formula & symmetry & case & theory & average electron effective mass [mₑ] \\
\hline
HfO3 & Cmcm & +0.5% biaxial strain in the (010) plane & optB88-vdW & 1.03 \\